Simulation summary

r2SCAN+D3(BJ) gives Bi3SbS2Te4 [R3m] (-1.2% biaxial strain in the (0001) plane) an elastic strain energy of 2.383 meV per atom and an average in-plane stress (tensile positive) of -1.014 GPa. v2-sregTM predicts that NiSbO<sub>2</sub> [#20] (spins ferromagnetic) has a DOS within ~0.4 eV of E<sub>F</sub> of 0.138 states/eV per atom, a spin polarisation of the electronic states near the Fermi level of -66.83 % and a max. atomic spin moment m<sub>s</sub> of 0.968 Bohr magnetons. N12 gives NaCuZrTe<sub>3</sub> [#63] a DOS within ~0.4 eV of E<sub>F</sub> of 0.187 states/eV per atom. LDA predicts that Au<sub>7</sub>Ag<sub>2</sub> [#162] has a DOS within ~0.2 eV of E<sub>F</sub> of 0.253 states/eV per atom. r2SCAN predicts that AgCrTe<sub>2</sub> [#8] (remark: not the ground state) has a net magnetization of 0.00 Bohr magnetons per atom. PET-OMat-S+D3(BJ) (machine-learned potential) gives BiAs7Se12 [Pm] a volume per atom of 24.3 A^3/atom. MACE-MPA-0 (machine-learned potential) gives CsCrTe2 [R3m] (-1% biaxial strain in the (0001) plane) a volume per atom of 33.1 A^3/atom. HSE06 predicts that La<sub>2</sub>PtAs<sub>2</sub> [#194] (+1.5% biaxial strain in the (0001) plane) has a computed band gap of 0.00 eV. PBEsol predicts that CaSnC<sub>2</sub>O<sub>6</sub> [#148] (+3% biaxial strain in the (0001) plane) (remark: doubtful) has a harmonic mean of the directional hole effective masses of 2.409 m_e. PBEsol predicts that Mn<sub>3</sub>CoPtNi<sub>7</sub> [#25] has a DOS within ~0.4 eV of E<sub>F</sub> of 1.198 states/eV per atom, a spin polarisation of the electronic states near the Fermi level of 17.93 % and a max. atomic spin moment m<sub>s</sub> of 3.097 Bohr magnetons. HSE06 gives CdSnP<sub>2</sub> chalcopyrite (+3% biaxial strain in the (001) plane) a volume per atom of 26.1 A^3/atom. r2SCAN+D3(BJ) predicts that Ce<sub>2</sub>GeCl<sub>2</sub> [#164] has a DOS within ~0.2 eV of E<sub>F</sub> of 3.344 states/eV per atom, a spin polarisation of the electronic states near the Fermi level of 94.44 % and a max. atomic spin moment m<sub>s</sub> of 0.806 Bohr magnetons.